DFT results

crystal	symmetry	case	theory	remark	result	lab value
orthorhombic Au3AgK4C8	Fmmm	-	r2SCAN+D3(BJ)	doubtful: it includes the strain energy of another functional's geometry	ΔH_mix relative to KAgC2 (P42/mmc) and KAuC2 (P42/mmc) -0.588 meV atom⁻¹	-
monoclinic Ga2NiBa	P2_1/m	-	PBEsol+DMFT	-	largest long-lived d-shell local moment in the paramagnetic state 0.054 μB; largest equal-time local magnetic moment of any d shell 0.965 μB; m*/m_band 1.105	-
Sn2SSe3	Pmn21	sheet, 1 layer	r2SCAN+rVV10	doubtful	electron affinity χ 5.19 eV	-
FeF2	-	(001) thin film, ~10 Å thick, outermost F replaced by H	HSE06 hybrid DFT	doubtful	calculated electronic band gap 2.20 eV	-
rhombohedral GaPt3Sc4	R-3m	(11-20) facet, 11.6 Å thick layer	HSE06 hybrid DFT	-	DOS within ~0.2 eV of EF 0.447 states/eV per atom	-
CdSn3Zn2O6	Cm	-	optB86b-vdW	-	calculated maximum bandgap in the neighbourhood of the Fermi energy 1.256 eV; calculated gap between the highest occupied and lowest unoccupied levels 1.256 eV	-
cubic Al2Nb3C	P4_132	-	HSE06 hybrid DFT	doubtful: it includes the strain energy of another functional's geometry	E_form -0.62 eV/atom	-
tetragonal ScYMg	P4/nmm	(100) facet, 5.0 Å thick layer	r2SCAN meta-GGA	-	average nearest-neighbor distance ⟨dNN⟩ 3.179 angstrom; slab thickness d between the centres of the outermost atoms 3.440 angstrom; shortest interatomic contact 3.054 angstrom	-
Bi2Te3-type In2Te3	-	Se atom occupying an In lattice site, 1 out of 14	HSE12s	-	DOS within ~0.4 eV of EF 0.153 states/eV per atom	-
SrCa8Bi6	R-3	(10-11) surface, 14.8 Å film	DFT (PBEsol)	-	surface formation energy 0.63 J m⁻²	-
triclinic ordered Cd0.8Hg0.2S0.8Se0.2	P1	Cl atom occupying a S lattice site (site 4 of 4), 1 out of 16	r2SCAN meta-GGA	-	energy of substitution 0.11 eV	-
monoclinic ordered Sc0.375In0.375Ga0.25N	C2/m	-	PBE0	-	calculated maximum bandgap in the neighbourhood of the Fermi energy 3.143 eV; calculated gap between the highest occupied and lowest unoccupied levels 3.143 eV	-
hexagonal Zn6HfSc2	P6/mmm	-	PET-OMAD-S (machine-learned potential)	-	bulk modulus B0 90 GPa	-
B2 Mo0.5W0.5	-	-	HSE06 hybrid DFT	-	volume per atom 15.6 A^3/atom	-
tetragonal RuCoYGe2	I-4m2	(100) facet, 4.0 Å thick layer	r2SCAN meta-GGA	doubtful	net spin moment 0.33 μB/atom	-
hexagonal NbB2	-	-	DFT (PBEsol)	-	a 3.094 angstrom; c-axis length 3.293 angstrom	a = 3.089, c = 3.3 Å (ε, AlB2 type)
AlV2C MAX phase	P6_3/mmc	O atom occupying a C lattice site, 1 out of 8	r2SCAN meta-GGA	-	energy of substitution -1.91 eV	-
monoclinic ordered CdGeAs0.5P1.5	C2	-	r2SCAN meta-GGA	-	E_form -0.16 eV/atom	-
tetragonal Pd6CrMg	P4/mmm	neutral H interstitial defect, 32-site supercell, all Δμ = 0 relative to the elemental phases	DFT (PBEsol)	-	formation energy E_f -0.37 eV	-
InGaSeTe	P3m1	neutral Ga-on-In antisite (site 3 of 3), 36-atom cell, from the pure elements	SevenNet-0 (machine-learned potential)	doubtful: it includes the strain energy of another functional's geometry	formation energy E_f -0.22 eV	-
trigonal ordered Hg0.5Zn0.5S0.75Te0.25	P3m1	(11-20) facet, 8.1 Å thick layer	r2SCAN+D4	-	calculated electronic band gap 1.39 eV	-
PtAg5	P4/mmm	neutral Ag vacancy (site 2 of 3), 24-atom cell	r2SCAN meta-GGA	-	DOS within ~0.4 eV of EF 0.348 states/eV per atom	-
Hf2ZrIr9	P4/mmm	Na substituting for Hf, 1 in 4	DFT (PBEsol)	-	energy of substitution 5.61 eV	-
FeNi2B2	C2/m	-	DFT (PBEsol)	-	volume per atom 8.5 A^3/atom	-